First-principles data

Calculations on the reaction O(surface) + 2 HBr(g) → 2 Br(surface) + H2O(g) on clean rutile SnO2(110) surface after O → 2 Br exchange at 3.1 O sites per nm² (1.29 nm² cell) with HSE06//r²SCAN+rVV10 (remark: not checked against measurements; sensitive to the slab's thickness) yield a mean differential reaction energy over the range from zero to this coverage of -1.82 eV and a ΔEr averaged over the coverage interval starting at 2.3 nm⁻² and ending at this coverage of -0.96 eV.
With HSE06, we obtain for an Al vacancy near the interface of Si3N4 on polar Al0.25Ga0.75N surfaces (5.8 Å into the Al0.25Ga0.75N from interface 1, the metal face, (0001), of Al0.25Ga0.75N against Si3N4, at a site bonded to 4 N) (remark: one site in one model; the defect moves or rebonds away from this site; this method missed its lab check) a position of the vertical +4 → +3 level above the top of the valence band of Al0.25Ga0.75N of 0.82 eV, an E_rel (q: +4 → +3, after the vertical transition) of 0.72 eV and a configuration-coordinate difference ΔQ between the +4 and +3 charge states of 1.6 amu^½ Å.
Calculations on the etch step (*Ge)2(*GeF)GeF + NH3(g) → (*Ge)2(*GeF)Ge(NH2) + HF(g) (NH3 replacing F) on F/Ge(100)-(2×1) with F-Ge-Ge-F dimers (1.28 nm² cell) with r²SCAN+rVV10 yield a zero-point energy correction to the barrier relative to the adsorbed reactant of -0.12 eV, a ZPE(TS) − ZPE(separated reactants) of 0.01 eV, a ΔZPE for reactant adsorption of 0.13 eV and a zero-point energy correction to the reaction energy from separated reactants to separated products of -0.05 eV.
With LDA, we obtain for zinc-blende-type Al0.75Sc0.25N alloyed with Mg and Hf at cation fractions of 8.33% and 8.33%, respectively (stress-free, one quasi-random Al28Sc12Hf4Mg4N48 cell) (remark: not checked against measurements) a total energy relative to the wurtzite structure of 117.2 meV per formula unit.
Calculations on Au_3/TiO2(110) (rutile, clean surface) (lowest form found, unreacted with the surface) with r²SCAN+rVV10 (remark: this method missed its lab check; depends on the slab's thickness) yield an energy gain per atom on clustering of isolated adatoms (positive if clustering is favourable) of 1.26 eV, an adatom detachment energy (one atom, final state an isolated adatom) of 1.22 eV, a ΔE per atom relative to bulk metal of 1.51 eV and a per-atom atomisation energy of the adsorbed cluster into gas-phase atoms, leaving the clean slab of 2.31 eV.
Calculations on Sb impurity in Al3Ru2 (I4/mmm) (rich limits set by the pure elements or spontaneous vacancies, ignoring other compounds) with r2SCAN (remark: this method missed its lab check; this route is in doubt) yield an equilibrium activation energy Q for diffusion via Ru vacancies in the Ru-rich limit, measured from its lowest-energy site of 8.99 eV, a Ru-rich equilibrium activation enthalpy of diffusion via V_Al, with its most stable site as the zero of energy of 3.05 eV, an Al-rich equilibrium activation enthalpy of diffusion via V_Ru, with its most stable site as the zero of energy of 3.89 eV and an equilibrium activation energy Q for diffusion via Al vacancies in the Al-rich limit, measured from its lowest-energy site of 4.33 eV.
With LAK on r²SCAN geometries, we obtain for a Ga atom (with a share of the trapped electrons; neighbours O at 1.82, 1.87 and 1.99 Å; nearest metal Zn at 2.62 Å; 1.5 Å from the defect) at an O vacancy with one H 2.2 Å away (charge -1; as H on metal; the missing O was bonded to 1 Ga and 3 Zn; the metals nearest to the vacant site are Ga at 1.5 Å, Zn at 1.7 Å, Zn at 1.8 Å, Zn at 2.0 Å and Ga at 3.3 Å) in amorphous Ga-Zn oxide (Ga:Zn = 1:1) (remark: such values missed their lab check; a learned potential made the glass; metals trap two of the electrons) a ⁷¹Ga NMR quadrupolar coupling parameter C_Q of 26.3 MHz and an EFG asymmetry parameter η of 0.34.
Calculations on AsB (F-43m) (under a constant hydrostatic pressure of 8 GPa, in shear on (111) along [11-2], other stresses relaxed, stress and strain counted from the hydrostatic state) with r2SCAN yield a B-As bond length (most elongated bond of this type) under a shear strain of 38.5% of 2.142 Å, a B-As bond length (most elongated bond of this type) under a shear strain of 42% of 2.156 Å, a B-As bond length (most elongated bond of this type) under a shear strain of 45.5% of 2.174 Å, a B-As bond length (most elongated bond of this type) under a shear strain of 49% of 2.195 Å, a B-As bond length (most elongated bond of this type) under a shear strain of 52.5% of 2.218 Å and a B-As bond length (most elongated bond of this type) under a shear strain of 56% of 2.239 Å.
With HSE06 on r²SCAN geometries, we obtain for an O vacancy holding one H (charge 0; with one electron trapped on metals) in amorphous In-Zn-O with In:Zn = 1:5 (remark: not checked against measurements; a learned potential made the glass; such forms are almost never the stable ones; most sites may ionize in a larger cell; some sites aren't minima in HSE06; some sites have a separate and much higher structure than the next lower charge's) a standard deviation σ of the entire electron paramagnetic resonance spectrum due to indium, gallium and hydrogen hyperfine splittings, mean of 9 sites of 237.7 mT, a second-moment width √M2 of the whole EPR spectrum from In, Ga and H hyperfine couplings (lowest of 9 sites) of 5.9 mT, a maximum standard deviation of the full EPR spectrum due to In, Ga and H hyperfine coupling among 9 sites of 692.2 mT and a standard deviation (1σ) across 9 sites of the overall rms ESR linewidth from In, Ga and H hyperfine coupling of 234.0 mT.
Calculations on O vacancy with added S near the amorphous HfO2/amorphous InGaZnO4 interface (5.7 Å into the amorphous HfO2 from interface 1) with r2SCAN (remark: one site in one model; one charge is only metastable; the passivant doesn't stay bonded at the defect; includes a wider rearrangement of the stack; an unsure charge correction; its depth differs with its charge; the same calculation in HSE06 missed its lab check) yield a Fermi level above the amorphous InGaZnO4 VBM at which charge states +6 and +5 have equal formation energy of 2.76 eV.
With LAK ΔSCF on r²SCAN geometries, we obtain for a Zn atom (with a share of the trapped electrons; neighbours O at 1.90, 1.96 and 2.08 Å; nearest metal Zn at 2.62 Å; 3.04 Å from the defect) at interstitial H (charge -1; as a hydroxyl; nearest metals Ga at 2.3 Å, In at 2.8 Å, In at 2.8 Å, In at 2.9 Å and Ga at 2.9 Å) in In-Ga-Zn oxide (amorphous, 2:3:1 metal atomic ratio) (remark: not checked against measurements; a learned potential made the glass; metals trap two of the electrons, and in HSE06 such forms are almost never as stable as charge +1; includes a lasting rearrangement of the glass; without the cell's charged background, about 0.2 eV higher per unit of positive charge) a XPS chemical shift ΔEb of the Zn 2p level relative to its mean in the defect-free film of 0.14 eV.
With HSE06, we obtain for arsenic-site antimony (Sb_As) in AlAs8Ga7 (F-43m) (an ordered alloy, on the 16e site with 4 Ga neighbours at a mean 2.46 Å, with the pure elements as reservoirs) (remark: not checked against measurements) a formation energy with the Fermi level at midgap of 0.68 eV, a defect charge state q (EF at midgap) of 0.00 e and a formation energy at the VBM for charge state 0 of 0.68 eV.
Calculations on the reaction Si-C + H2S → Si-SH + H-C of one molecule with one Si-C bond in amorphous SiOCN with 11% H (modelled as Si40O40N18C10H14) (at one 1.98 Å bond picked for a low transition state and for a low product, with the attacked Si bonded to 2 O, 1 N and 1 C, and the leaving C to 2 H and 2 Si at angles of 97°, 109° and 140° to the bond) with transition-state theory on r²SCAN+rVV10 (remark: not checked against measurements; the glass is a bond-switching model; includes a lasting rearrangement of the glass; no tunnelling or back reaction) yield a log10 per-bond rate (s⁻¹, equilibrated with 1 bar of gas, 400 °C) of -3.4 and a log10 per-bond rate (s⁻¹, equilibrated with 1 bar of gas, 900 °C) of 0.7.
Calculations on the gas-phase ligand exchange PtH2(CH3)Cp + SiH4 → PtH3Cp + SiH3CH3 with PW6B95-D3(BJ)//ωB97X-D3(BJ) (remark: not checked against measurements) yield an enthalpy change from reactants to products at 298 K of -65.4 kJ mol⁻¹.
With transition-state theory with Eckart tunneling on ωB97M-V//ωB97X-D3(BJ), we obtain for the gas-phase protolysis Si(CH3)3(N(CH3)2) + PH3 → CH3N(CH3)Si(CH3)2PH2 + CH4 (remark: this method missed its lab check on rates) a log10 of the per-collision reaction probability at 100 °C in the high-pressure limit of -42.7, a log10 of the per-collision reaction probability at 200 °C in the high-pressure limit of -34.8, a log10 of the per-collision reaction probability at 300 °C in the high-pressure limit of -29.6 and a log10 of the per-collision reaction probability at 400 °C in the high-pressure limit of -25.9.
With LAK on r²SCAN geometries, we obtain for an O atom (bonded to 2 Ga and 1 Zn; 3.60 Å from the defect) at interstitial H (charge +1; as a hydroxyl; nearest metals Ga at 2.4 Å, Ga at 2.5 Å, Zn at 2.6 Å, Zn at 2.7 Å and Ga at 2.9 Å) in In-Ga-Zn oxide (amorphous, 1:3:6 metal atomic ratio) (remark: such values missed their lab check; a learned potential made the glass) a ¹⁷O quadrupole coupling constant (C_Q) of 4.48 MHz.